DFT results

Task: estimate the TM result for Mg2Sc3Pt3 [P63/mcm].
Answer: density of states within about 0.4 eV of the Fermi level 0.696 states/eV per atom

Task: estimate the r2SCAN result for the monoclinic Pd3AgZn (001) surface [C2/m, no. 12] (14.1 Å thin film).
Answer: density of states within about 0.2 eV of the Fermi level 0.367 states/eV per atom

Q: What does LDA give for LaAuCu4 [F-43m]?
A: The density of states within about 0.4 eV of the Fermi level is 0.467 states/eV per atom.

Task: estimate the PBEsol result for a sheet of CuSO4.
Answer: electron affinity 6.71 eV

Task: estimate the PBEsol result for the (010) surface of Zr3Ti2TaN6 [C2/m] (14.0 Å film).
Answer: surface energy 2.68 J/m2

Task: estimate the optB86b-vdW result for the (010) surface of HfRhAs [Pnma] (7.8 Å film).
Answer: work function 4.50 eV

Q: What does HLE17 give for the orthorhombic Al2NP (110) surface [Pmc2_1, no. 26] (6.0 Å thin film)?
A: The ionization energy is 6.68 eV.

Q: What does HISS+SOC give for the monoclinic AuAsO3 (100) surface [C2/m, no. 12] (7.3 Å thin film)?
A: The theoretical smallest direct gap is 1.613 eV.